Calculated properties

Crystal  Symmetry  Method  States at the Fermi level per eV per atom of its element (Co 3d)  States at the Fermi level per eV per atom of its element (Ni 3d)  States at the Fermi level per eV per atom of its element (Ir 5d)
Co-Ni-Ir compound Co2Ni6Ir  C2/m  r2SCAN  0.87  0.78  0.63